Computed values

Ag2AlBS4 (I-4) by GW (G0W0@r2SCAN) -> calculated bandgap 3.38 eV
NiAlIO6 (P42nm) by DFT-HSE06 -> calculated bandgap 3.05 eV